* sphalerite ZnSe, substitutional Ge impurity at the Se site (Ge_Se): DFT-r2SCAN shortest Ge–Se separation, defect charge +4 2.58 Å, displacement of Ge from the lattice site in charge state +4 1.97 Å